DFT (PBEsol) predicts that platinum dialuminide (PtAl2) (space group Fm-3m) (CaF2-type, uniaxial tensile stress along [100] superimposed on a fixed hydrostatic pressure of 4 GPa, other stresses relaxed, stress and strain measured from the pressurized state) (remark: past the first instability in r2SCAN) has a true tensile stress (at 55% tensile strain) of 42.3 GPa, a true tensile stress (at 57.5% tensile strain) of 42.2 GPa, a true tensile stress (at 60% tensile strain) of 41.7 GPa and a true tensile stress (at 62.5% tensile strain) of 40.8 GPa.
PBEsol on HSE06 geometries gives the (Al_In + Al_In) complex in bixbyite indium sesquioxide (space group Ia-3) (charge +1, spin 1/2, on the In site with 6 O at a mean 2.18 Å and the In site with 6 O at a mean 2.19 Å, about C1 symmetry, nucleus: Al with 6 O at 1.88 to 2.13 Å, part of the defect, 1.88 Å from the atom with the most spin) a quadrupole coupling eQVzz/h of ²⁷Al of -6.88 MHz and a net spin on the atom (in its Voronoi cell) of -0.008 electrons.
DD-PBE0 on HSE06 geometries predicts that the (N_O + Al_Si) complex in hafnon (hafnium orthosilicate) (charge +1, spin 1/2, about C1 symmetry, nucleus: Hf with 8 O at 2.04 to 2.42 Å, 3.32 Å from the atom with the most spin) (remark: this charge is never the stable one) has a net spin on the atom (in its Voronoi cell) of 0.005 electrons.
DFT (PBEsol) predicts that the band of the O-H stretch of hydrogen-bonded OH bonded to Si (3 modes per cell) at the reacting site before the step O-H* + HfCl4 → O-HfCl3* + HCl on α-quartz SiO2(10-10) covered with vicinal silanols at a density of 7.6 nm⁻² (1.3 nm² supercell) (remark: not checked against measurements; rough, from few k-points) has an infrared intensity (per cell, summed over both in-plane directions) of 6600 km/mol.
PBEsol on r2SCAN+rVV10 geometries predicts that a free-standing HfO2 slab (parent phase: antipolar orthorhombic Pbca, orientation: (001), cation layers: 6) (hkl in the 10.0 × 5.2 × 5.0 Å cell setting, 2 HF/52 Å² adsorbed on each face) (remark: not checked against measurements; the bare film is only metastable) has an energy change from the bare film (per HF taken up, negative if favorable) of -2.352 eV.
DFT (PBEsol) gives the band of the rock of NH2 bonded to Si (mixed with the twist of NH2 bonded to Hf and Si; the higher in wavenumber of 2 such; one mode per cell) at the reacting site after the step N-H* + N-Hf(NH2)3* → (N)2Hf(NH2)2* + NH3 (earlier: HfCl4 binds at N-H and loses Cl as HCl, then NH3 replaces the grafted group's Cl with NH2, releasing HCl (three times)) on β-Si3N4(0001) with 6.0 NH2 and 6.0 NH per nm² (1.5 nm² cell) (remark: not checked against measurements; the product may have lower forms; rough, from few k-points) an infrared intensity (per cell, summed over both in-plane directions) of 110 km/mol.
DD-PBE0 on HSE06 geometries gives Sc_Ti in anatase titania (charge 0, spin 1/2, about C2v symmetry, nucleus: Sc with 6 O at 2.03 to 2.24 Å, part of the defect, 2.24 Å from the atom with the most spin) (remark: not checked against measurements; a lower, rearranged state exists) a quadrupole coupling eQVzz/h of ⁴⁵Sc of -12.6 MHz.
r2SCAN-D4//rev-vdW-DF2 gives solid Fe(C9H14P)(C5H5) (C9H14P has SMILES CC(C)(C)[PH+]=C1C=CC=C1) (molecular crystal, space group P212121, 4 formula units per primitive cell) (remark: the same calculation in rev-vdW-DF2 missed its lab check on differences between like compounds) a static sublimation energy (no vibrations) of 96.4 kJ/mol, a sublimation enthalpy at 298 K of 91.3 kJ/mol and a D4 dispersion part of the static sublimation energy of 64.1 kJ/mol.
rev-vdW-DF2 on r2SCAN+rVV10 geometries gives one H2O molecule in glassy La2Si2O7 (remark: not checked against measurements; a learned potential made the glass; for the intact gas, which may also react with the glass; in some cells what the saddle joins is unconfirmed, or the barrier is only a lower bound for its path, or a lower path may be missing) a barrier to permeation (highest point of the easiest path through the glass, relative to the free gas, median over 5 cells) of 0.93 eV.
r2SCAN+rVV10 predicts that antipolar o-ZrO2 (Pbca) with 3.12% of cation sites occupied by Y and 3.12% by V (zero stress, one Zr30YVO64 special quasirandom structure (SQS)) has an effective coordination number of O of 3.4 and a mean bond length of O of 2.136 Å.
r2SCAN meta-GGA gives a Ga atom (bonded to 4 O; 2.68 Å from the defect) at interstitial H (charge +1; as a hydroxyl; nearest metals Ga at 2.4 Å, In at 2.6 Å, Ga at 2.7 Å, Zn at 2.9 Å and Ga at 3.2 Å) in amorphous mixed oxide of indium, gallium and zinc in the atomic proportions 1:3:2 (remark: not checked against measurements; a learned potential made the glass; without the cell's charged background, about 0.2 eV higher per unit of positive charge; with the core hole its sign may differ) an initial-state Ga 1s binding-energy shift (relative to its element's mean in the defect-free film) of 0.26 eV and an initial-state Ga 1s binding-energy shift (relative to the same atom without the defect) of 0.17 eV.
optB86b-vdW on r2SCAN geometries gives Hf_Nb in niobium mononitride (NbN) (space group P-6m2) (chemical-potential range limited by precipitation of the pure elements or by vacancies forming spontaneously, without other compounds as competing phases) (remark: not checked against measurements) a solution energy (Nb-rich, Hf from bulk Hf) of -0.39 eV and a solution energy (N-rich, Hf from bulk Hf) of -3.06 eV.
r2SCAN meta-GGA gives the (Ga_Ge + As_Ge) complex in rutile germanium oxide (q = 0) (remark: such values missed their lab check) an initial-state O 1s binding-energy shift from the perfect crystal (mean over 2 atoms 1.2 Å from the defect's centre) of 0.08 eV, an initial-state O 1s binding-energy shift from the perfect crystal (mean over 2 atoms 2.4 Å from the defect's centre, the lower in value of 2 sorts there) of -0.40 eV, an initial-state O 1s binding-energy shift from the perfect crystal (mean over 2 atoms 2.4 Å from the defect's centre, the higher in value of 2 sorts there) of 0.38 eV, an initial-state O 1s binding-energy shift from the perfect crystal (mean over 2 atoms 3.1 Å from the defect's centre) of 0.53 eV, an initial-state O 1s binding-energy shift from the perfect crystal (mean over 2 atoms 3.2 Å from the defect's centre) of -0.57 eV and an initial-state O 1s binding-energy shift from the perfect crystal (mean over 2 atoms 3.6 Å from the defect's centre) of 0.01 eV.
HSE06 hybrid DFT gives the (Va_B + C_B) complex in zinc-blende boron nitride (charge -1, spin 1/2, about Cs symmetry, nucleus: N with 4 B at 1.56 to 1.59 Å, 2.43 Å from the atom with the most spin) an isotropic ¹⁴N hyperfine coupling a of 7.77 MHz, an axial ¹⁴N hyperfine coupling b (A∥ = a + 2b) of 2.46 MHz, a quadrupole coupling eQVzz/h of ¹⁴N of 0.09 MHz, a net spin on the atom (in its Voronoi cell) of 0.038 electrons, a net s spin on the atom (in its PAW sphere) of 0.003 electrons and a net p spin on the atom (in its PAW sphere) of 0.029 electrons.
r2SCAN meta-GGA predicts that Ir_i in amorphous La2Hf2O7 (q = +1, mean over supercells) (remark: a learned potential made the glass) has a Bader charge of Ir (at the transition state of migration) of 0.40 e, a net spin moment (at the transition state of migration) of 0.0 μB, a distance from Ir to its nearest atom (at the transition state of migration) of 1.99 Å and a strain energy of the glass (at the transition state of migration) of 2.54 eV.
HSE06 hybrid DFT predicts that O on N's site with added H near the interface of Al2O3 on GaN(0001) (0.9 Å into the GaN from its (0001) gallium-face interface with Al2O3 (interface 1)) (remark: one site in one model; not checked against measurements) has a binding energy (positive if bound) relative to a free H atom (charge 0 before and after) of 2.34 eV, a binding energy (positive if bound) relative to a free H atom (Fermi level at the VBM of GaN) of 3.88 eV, a binding energy (positive if bound) relative to a free H atom (Fermi level at mid-gap of GaN) of 2.27 eV and a binding energy (positive if bound) relative to a free H atom (Fermi level at the CBM of GaN) of 1.86 eV.